First-principles data

| compound | space group | functional | formation energy [eV/atom] |
|---|---|---|---|
| MgZr₂ | No. 166 | r2SCAN | 0.04 |